First-principles data

Calculations on the gas-phase dissociative electron attachment e⁻ + GeMe3(Me-amd) → GeMe2(Me-amd) + CH3⁻ (Me-amd: N,N'-dimethylacetamidinato) with ωB97M-V//ωB97X-D3(BJ) (remark: not checked against measurements) yield an Eth (thermochemical, 0 K) of 3.36 eV.

Calculations on the gas-phase dissociative electron attachment e⁻ + InH2(OEt) → InH2⁻ + OEt with PBE0-D3(BJ)//ωB97X-D3(BJ) (remark: not checked against measurements; a structure keeps a stray imaginary mode) yield an Eth (thermochemical, 0 K) of 1.79 eV.

Calculations on the gas-phase DI channel e⁻ + SeI₄ → 2e⁻ + SeI₃⁺ + I with ωB97M-V//ωB97X-D3(BJ) (remark: not checked against measurements) yield an Eth (thermochemical, 0 K) of 7.95 eV.

Calculations on the gas-phase dissociative ionization e⁻ + InCl2(dmp) → InCl(dmp) + Cl⁺ + 2 e⁻ (dmp: 3-dimethylaminopropyl) with ωB97M-V//ωB97X-D3(BJ) (remark: not checked against measurements) yield an Eth (thermochemical, 0 K) of 17.25 eV.

With B2GP-PLYP-D3(BJ)//ωB97X-D3(BJ), we obtain for the gas-phase dissociative ionization e⁻ + SiCl2(SMe2) → SiCl(SMe2) + Cl⁺ + 2 e⁻ (remark: not checked against measurements) an Eth (thermochemical, 0 K) of 17.13 eV.

With PBE0-D3(BJ)//ωB97X-D3(BJ), we obtain for the reaction Cu(NH₂)(g) + e⁻ → Cu(g) + NH₂⁺(g) + 2e⁻ (remark: not checked against measurements) an Eth (thermochemical, 0 K) of 13.49 eV.

With B2GP-PLYP-D3(BJ)//ωB97X-D3(BJ), we obtain for the gas-phase dissociative electron attachment e⁻ + ZrCpBr → ZrCp + Br⁻ (remark: not checked against measurements; a ground state's spin is unsure) an Eth (thermochemical, 0 K) of 1.91 eV.

With r²SCAN-D4//ωB97X-D3(BJ), we obtain for the gas-phase dissociative electron attachment e⁻ + AlEt2Cl → AlEtCl + C2H5⁻ (remark: not checked against measurements) an Eth (thermochemical, 0 K) of 3.39 eV.

Calculations on the formation of the SiHBrI⁺/I⁻ ion pair in electron collisions with free SiHBrI₂ molecules with r²SCAN-D4//ωB97X-D3(BJ) (remark: not checked against measurements) yield an Eth (thermochemical, 0 K) of 7.50 eV.

Calculations on the gas-phase dissociative ionization e⁻ + GaMe2(GeH3) → GaMe2⁺ + GeH3 + 2 e⁻ with ωB97M-V//ωB97X-D3(BJ) (remark: not checked against measurements) yield an Eth (thermochemical, 0 K) of 8.73 eV.

With PBE0-D3(BJ)//ωB97X-D3(BJ), we obtain for the gas-phase dissociative ionization e⁻ + HfMe4 → HfMe3⁺ + CH3 + 2 e⁻ (remark: not checked against measurements) an Eth (thermochemical, 0 K) of 9.60 eV.

Calculations on the gas-phase dissociative electron attachment e⁻ + AsH(NHMe)2 → AsH(NHMe)⁻ + NHMe with PBE0-D3(BJ)//ωB97X-D3(BJ) (remark: not checked against measurements) yield an Eth (thermochemical, 0 K) of 1.70 eV.